Formula  System  Method  Remark  Initial-state O 1s binding-energy shift (relative to its element's mean in the defect-free film) [eV]  Initial-state O 1s binding-energy shift (relative to the same atom without the defect) [eV]
a-InGaZnO4  O atom (bonded to 1 In, 1 Ga and 1 Zn; 3.41 Å from the defect) at interstitial H (charge -1; as H on metal; nearest metals Ga at 1.6 Å, Zn at 2.9 Å, Ga at 3.2 Å, In at 3.2 Å and Ga at 3.3 Å)  r2SCAN  not checked against measurements; a learned potential made the glass; usually not the lowest form at this charge; without the cell's charged background, about 0.2 eV higher per unit of positive charge; with the core hole its sign may differ  0.17  0.10